compound	space group	system	theory	remark	substitution energy [eV]
triclinic CuO4W	P-1	Ir on the W site (Ir_W), 1 out of 4	r²SCAN	not the ground state	7.12
B2Rh3Y	P6/mmm	Cl on the B site (Cl_B), 1 out of 12	HSE	doubtful: the cell isn't fully relaxed	1.89
SrLa2AlO	P2/m	Cl substituting for O, 1 in 6	r²SCAN+D4	-	3.75
In4AsSb3	P-1	P substituting for As, 1 in 4	GAM	doubtful: it includes the strain energy of another functional's geometry	0.24